Simulation summary

[HISS] (V_O + N) complex near the SiO2/4H-SiC interface, polar faces, a-SiO2, 0.9 Å from interface 1 with the Si-terminated (0001) face of 4H-SiC (remark: one site in one model; one charge is only metastable; its rebonding leaves an atom further out short of a bond; the same calculation in HSE06 missed its lab check): transition level above valence band of 4H-SiC (+2/+1) = -0.15 eV